Computed values

thermal ALD of Ru on Ru(0001) from RuF5, then Zn(C2H5)2, doses: 10 Pa for 2 s then 100 Pa for 10 s, with 5 s purges | a mean-field microkinetic model on rev-vdW-DF2 (worse than guessing on published processes) (remark: this model missed its lab check; no growth of Ru, with solid C favoured; that may be false, as this functional puts deposition too far uphill) | net areal density of Ru atoms added per cycle at 400 °C 0.039 atoms/nm²